First-principles data

Formula	Space group	Functional	Result
tetragonal AgSnZr	#139	MACE-MPA-0 (machine-learned potential)	elastic stiffness c44 29.80 GPa; ν_VRH 0.331; longitudinal sound speed in the polycrystalline material 4.398 km/s; v_t (polycrystal) 2.213 km/s; Debye temperature from elastic constants 265.4 K
Ga2Al4As3Sb3	P3m1	r2SCAN	average volume per atom 26.1 Å3/atom